* amorphous GaZnO_x (Ga/Zn = 1/2), O atom (bonded to 4 Zn; to 3 Zn without the defect; 3.29 Å from the defect) at an O vacancy with one H 3.9 Å away (charge -1; as H on metal; the missing O was bonded to 4 Zn; the metals nearest to the vacant site are Zn at 1.6 Å, Zn at 1.8 Å, Zn at 1.9 Å, Zn at 2.1 Å and Zn at 2.9 Å): DFT-r2SCAN (remark: not checked against measurements; a learned potential made the glass; it may ionize in a larger cell; metals trap two of the electrons, and in HSE06 such forms are almost never as stable as charge +1; without the cell's charged background, about 0.2 eV higher per unit of positive charge; with the core hole its sign may differ) initial-state contribution to the O 1s binding energy shift from the average over O atoms in the defect-free film -0.28 eV, initial-state O 1s core-level binding energy shift relative to the same atom in the defect-free structure 0.50 eV
* GaP, Si_Ga-V_Ga pair, charge 0, spin 1, about Cs symmetry, nucleus: P with 3 Ga at 2.33 to 2.35 Å, 3.59 Å from the atom with the most spin: PBEsol on HSE06 geometries local spin population from Voronoi analysis 0.146 electrons